Compound & Case & Method & Remark & Isotropic hyperfine coupling constant of ¹⁷⁷Hf [MHz] & ¹⁷⁷Hf anisotropic hyperfine parameter b (A∥ = a + 2b) [MHz] \\
\hline
baddeleyite-type hafnium oxide & Mg–C defect pair (Mg_Hf–C_O), charge -1, spin 1/2, on the O site with 3 Hf at a mean 2.08 Å, about C1 symmetry, nucleus: Hf with 7 O at 2.03 to 2.23 Å, 3.08 Å from the atom with the most spin & HSE06 & this charge is never the stable one; the isotropic part lacks core polarization & 33.0 & 1.87 \\